First-principles data

At the HLE16 level, a neutral H interstitial in Fr2ZnTe2 (C2/c) (30-atom cell) (remark: doubtful: differences from other cells or methods may come from unequal k-meshes, smearings or other settings) shows a largest spin moment on one atom of 0.397 μB.
At the HSE06 level, a film with its surfaces parallel to the (001) planes of Ti₂TaNb₈ (around 12 Å in thickness, indices relative to the ordered structure's axes, outermost Nb exchanged for Sc) shows a work function of 3.06 eV.
At the r2SCAN level, Mn substituting for Cd (site 4 of 5) in Cd5HgTe6 (P1) (1 in 10) shows a net spin moment of the cell of 5 μB and a largest spin moment on one atom of 4.531 μB.
According to LDA, a (001) slab of NiAu (P4/nmm, No. 129) (13.9 Å thick layer) has a magnetic moment of 0.22 μB per atom.